Simulation summary

Task: estimate the rev-vdW-DF2//r²SCAN+rVV10 result for SiH3(NMe2) adsorbed on Si(100)-(2×1), with one F on each dimer atom (coverage 0.85 per nm², reacted: split into SiC2H8NF (with F from the surface, unbound) and H (on Si), 1 Si-H bond opened) (remark: not checked against measurements; other products may be lower).
Answer: energy of reactive adsorption from the gas phase, negative for exothermic adsorption -1.10 eV